Simulation summary

Crystal, Symmetry, Case, Functional, Remark, Result
reaction SiH2Cl2* → SiHCl2* + H* on Si-terminated CoSi2(111) precovered with 6.3 CH2CHCH2 per nm², -, simulation cell of 1.12 nm² in the surface plane, optB88-vdW//rev-vdW-DF2, not checked against measurements; the surface itself rearranges; an adsorbed state may be short-lived; the search may have missed a lower arrangement of the layer, Δ_rE for separately adsorbed species 1.44 eV
"clean Ru(0001) versus NH2/NH3-terminated AlN(0001) (3:1 ratio, all topmost Al atoms capped)", -, "initial uptake of bis(ethylcyclopentadienyl)ruthenium after the inhibitor butanal (100 Pa; a layer with a one-molecule gap in each cell wherever it stays), under 10 Pa of precursor", transition-state theory on optB88-vdW//r2SCAN+rVV10 (no better than guessing on published processes), "r2SCAN+rVV10 missed its lab check on sticking probabilities; first steps on ideal surfaces, not a film's selectivity; this approach missed its lab check on selectivity; uptake on AlN is rough; uptake on Ru(0001) may be too high", log10 of the relative uptake rate on Ru(0001) versus AlN at 150 °C 32.4; log10 of the relative uptake rate on Ru(0001) versus AlN at 250 °C 27.0; log10 of the relative uptake rate on Ru(0001) versus AlN at 350 °C 23.1
orthorhombic nickel monosilicide, "Pnma, no. 62", "random distribution of Si on the Ni sublattice, concentration 24% on the nickel sublattice, 12.0 per 100 sites overall", DFT-PBEsol, "many defects may have changed form on relaxing; a cell changed shape, which a film might not allow", mass per unit volume 5.08 g cm⁻³; volume dilatation referred to a perfect lattice of as many sites (uncertain by no less than 0.5 percentage points) 9.7 %
cyclo[CH(SiCl3)CHCHCHCH](ads) → C5H5(ads) + SiCl3(ads) over Si-terminated NbSi2 (10-12), -, -, rev-vdW-DF2, -, "Si-C bond length in the transition state (breaking bond) 2.02 Å; absolute value of the transition-state imaginary frequency, frozen slab 72 cm-1; net Bader charge on the adsorbate in the activated complex -1.06 e; ZPE correction to the forward barrier -0.08 eV"
additional silver atom in the amorphous As2Se3 matrix, -, "in the 0 charge state, mean over the most stable site of each cell", HSE06 on r2SCAN geometries, not checked against measurements; a learned potential made the glass; charge or spin leaves the guest in some cells; the guest binds to a flaw of the glass in some cells, solution energy relative to an isolated Ag atom -2.10 eV
polar orthorhombic (Pca21) ZrO2 with Mn on 9.38% of the cation sites and compensating vacancies on 4.69% of the O sites, -, "stress-free, one quasi-random Zr29Mn3O61 cell, uniform polarization reversal through the tetragonal structure", r2SCAN+rVV10, "not checked against measurements; a more distorted form of the stress-free polar phase is lower; probably an upper bound; an electronic state is unsure; the tetragonal structure is no minimum here, so the path may pass by others", "transition-state energy for polarization switching, relative to the initial polar state 15.1 meV per formula unit"
gas-phase electron-impact dissociative ionization BF(NH2)2 + e⁻ → F⁺ + B(NH2)2 + 2e⁻, -, -, B2GP-PLYP-D3(BJ)//ωB97X-D3(BJ), not checked against measurements, thermodynamic energy threshold E_thr at 0 K 24.53 eV
4H-silicon carbide, "P6_3mc, no. 186", "C-site Mo, lattice site of multiplicity 2 and Wyckoff letter b, bonded to 4 Si, bond lengths averaging 1.88 Å", r2SCAN with HSE06 band edges, such peaks were too low in GaN, emission peak energy for radiative hole capture in charge state 0 1.55 eV